Simulation summary

At the GGA-PBEsol level, Ir3PbB (space group R-3m) shows a ΔH_f of 0.03 eV per atom. At the HSE level, HfCo3B2 (space group P6/mmm) shows a calculated bandgap energy of 0.00 eV. At the GGA-PBEsol level, K2CAs2 (space group I4/mmm) shows a lattice parameter a of 6.559 Å, a D_calc of 1.986 g/cm^3 and an avg. NN distance r_NN of 2.397 Å. According to GGA-PBEsol, ZrCo5NiGe6 (space group Cmm2) has a V/N of 12.9 Å³/atom.